| Compound | Symmetry | System | Theory | Remark | Result |
|---|---|---|---|---|---|
| monoclinic zirconium dioxide | P2_1/c | Si_Zr center, charge 0, C1 symmetry, local vibrational mode: the 2nd highest of 3 | DFT-r2SCAN | its lab check passed, but had no case like this; the structure may be metastable in r2SCAN | isotope shift of the harmonic wavenumber (³⁰Si in place of ²⁸Si at the defect's Si) -4.8 cm-1 |
| cubic yttria | Ia-3 | H_i center, charge +1, C1 symmetry, local vibrational mode: the highest of 3, mainly a stretch of O-H | DFT-r2SCAN | rough, as the stretch pulls hard on its neighbours | isotope shift of the harmonic wavenumber (D in place of the defect's H) -888.3 cm-1; harmonic H/D wavenumber ratio (D in place of the defect's H) 1.372; isotope shift of the harmonic wavenumber (¹⁸O in place of ¹⁶O at an O 0.99 Å from the defect's H) -11.0 cm-1 |
| beta-gallium(III) oxide | C2/m | H_i-O_i complex, charge -1, C1 but nearly Cs symmetry, local vibrational mode: the 5th highest of 5, mostly of atoms other than the defect's H and O | DFT-r2SCAN | its lab check passed, but had no case like this | isotope shift of the harmonic wavenumber (¹⁸O in place of ¹⁶O at the defect's O) -2.5 cm-1 |
| α-quartz silica | - | C_Si-Li_i complex, charge -1, C1 symmetry, local vibrational mode: the 3rd highest of 3, in a phonon gap | DFT-r2SCAN | its lab check passed, but had no case like this | isotope shift of the harmonic wavenumber (¹³C in place of ¹²C at the defect's C) -10.1 cm-1; isotope shift of the harmonic wavenumber (¹⁸O in place of ¹⁶O at an O 1.35 Å from the defect's C) -19.9 cm-1 |
| gallium nitride | - | B_Ga center, charge 0, C3v symmetry, local vibrational mode: the 4th highest of 4, in a phonon gap | DFT-r2SCAN | its lab check passed, but had no case like this | isotope shift of the harmonic wavenumber (¹⁰B in place of ¹¹B at the defect's B) 4.3 cm-1 |
| bixbyite In2O3 | Ia-3 | C on O's site next to interstitial H, charge -1, C1 symmetry, local vibrational mode: the 4th highest of 4, a bend or wag of H across its bond to C | DFT-r2SCAN | - | isotope shift of the harmonic wavenumber (¹³C in place of ¹²C at the defect's C) -3.8 cm-1 |
| β-silicon nitride | - | C_Si-Mg_Si complex, charge -2, C1 symmetry, local vibrational mode: the 3rd highest of 3 found about its light atoms, mostly of atoms other than the defect's C, in a phonon gap | DFT-r2SCAN | its lab check passed, but had no case like this; further local modes may be missing | isotope shift of the harmonic wavenumber (¹³C in place of ¹²C at the defect's C) -1.4 cm-1 |
| aluminum nitride | - | Ti_Al-H_i complex, charge 0, Cs symmetry, local vibrational mode: the 3rd highest of 3 | DFT-r2SCAN | - | isotope shift of the harmonic wavenumber (D in place of the defect's H) -331.8 cm-1; harmonic H/D wavenumber ratio (D in place of the defect's H) 1.357 |
| InGaZnO4 | P2/m | Si on Ga's site, Ga and Zn ordered in rows, charge +1, Cs symmetry, local vibrational mode: the 3rd highest of 4, mainly a stretch of O-Si | DFT-r2SCAN | its lab check passed, but had no case like this | isotope shift of the harmonic wavenumber (³⁰Si in place of ²⁸Si at the defect's Si) -2.4 cm-1 |
| 4H-SiC | P63mc | interstitial H next to interstitial O, 4H polytype, charge -1, Cs symmetry, local vibrational mode: the 3rd highest of 4 | DFT-r2SCAN | the structure may be metastable in r2SCAN | isotope shift of the harmonic wavenumber (D in place of the defect's H) -345.6 cm-1; harmonic H/D wavenumber ratio (D in place of the defect's H) 1.344 |
| silicon | - | B_Si-H_i complex, charge 0, C3v symmetry, local vibrational mode: the 2nd highest of 3, 2-fold degenerate | DFT-r2SCAN | - | isotope shift of the harmonic wavenumber (¹⁰B in place of ¹¹B at the defect's B) 25.2 cm-1 |
| rutile SnO2 | P42/mnm | vacancy of Sn next to interstitial H, charge -3, C1 but nearly Cs symmetry, local vibrational mode: the highest of 3 found about its light atoms, mainly a stretch of O-H | DFT-r2SCAN | further local modes may be missing | isotope shift of the harmonic wavenumber (D in place of the defect's H) -951.3 cm-1; harmonic H/D wavenumber ratio (D in place of the defect's H) 1.374; isotope shift of the harmonic wavenumber (¹⁸O in place of ¹⁶O at an O 0.98 Å from the defect's H) -11.4 cm-1 |
| zinc-blende Si0.5Ge0.5 | - | H_i-O_i complex, an ordered alloy, charge -1, Cs symmetry, local vibrational mode: the 7th highest of 8, in a phonon gap | DFT-r2SCAN | its lab check passed, but had no case like this | isotope shift of the harmonic wavenumber (¹⁸O in place of ¹⁶O at the defect's O) -5.0 cm-1; isotope shift of the harmonic wavenumber (³⁰Si in place of ²⁸Si at a Si 1.60 Å from the defect's H) -4.0 cm-1 |
| monoclinic hafnia | - | Al_Hf-H_i complex, charge 0, C1 symmetry, local vibrational mode: the highest of 2, mainly a stretch of O-H | DFT-r2SCAN | - | isotope shift of the harmonic wavenumber (D in place of the defect's H) -989.2 cm-1; harmonic H/D wavenumber ratio (D in place of the defect's H) 1.376; isotope shift of the harmonic wavenumber (¹⁸O in place of ¹⁶O at an O 0.97 Å from the defect's H) -11.2 cm-1 |
| α-aluminum oxide | - | Ca_Al-H_i complex, charge +1, C1 symmetry, local vibrational mode: the 2nd highest of 3, a bend or wag of H across its bond to O | DFT-r2SCAN | - | isotope shift of the harmonic wavenumber (D in place of the defect's H) -385.9 cm-1; harmonic H/D wavenumber ratio (D in place of the defect's H) 1.387 |
| zinc oxide | - | Li_Zn-H_i complex, charge 0, C3v symmetry, local vibrational mode: the highest of 5, mainly a stretch of O-H | DFT-r2SCAN | - | isotope shift of the harmonic wavenumber (D in place of the defect's H) -1020.4 cm-1; harmonic H/D wavenumber ratio (D in place of the defect's H) 1.376; isotope shift of the harmonic wavenumber (¹⁸O in place of ¹⁶O at an O 0.97 Å from the defect's H) -11.6 cm-1 |